DFT results

At the transition-state theory on optB88-vdW//r2SCAN+rVV10 level, the reaction [C2H3O2]* + Mo(cht)(CO)3 → [C2H3O2]Mo(cht)(CO)2* + CO (Mo(cht)(CO)3 = tricarbonyl(cycloheptatriene)molybdenum) at a full inhibitor layer of acetic acid (bound by AcOH + OH* → C2H3O2* + H2O; 5.4 per nm²), less one molecule per cell, on OH-terminated amorphous Al2O3 (7.2 OH nm⁻²) (lateral cell area 1.11 nm², under 10 Pa of gas) (remark: not checked against measurements; from a constrained structure, not a true saddle; one patch of a glass that a learned potential made; the reference layer relaxed to a lower form; the slab has a lower form; with estimated vibrations) shows a k_B T² d ln k/dT for the reaction from the adsorbed state at 250 °C of 1.77 eV, a log10 of the first-order rate constant for reaction of the adsorbed species, in s⁻¹, at 250 °C of -5.2, a log10(k_rev/s⁻¹) at 250 °C of 6.0 and a log10 of the reaction probability at 250 °C of -14.0.